Computed values

1. AlGaN₂ in P4/mmm, under uniaxial strain of +3% in the [100] direction: DFT-HSE06 calculated bandgap energy 2.42 eV
2. In₄BaGeSi₂ in P4/mmm, with the lattice vectors of BaMg₄GeSi₂: DFT-HSE06 calculated bandgap energy 0.00 eV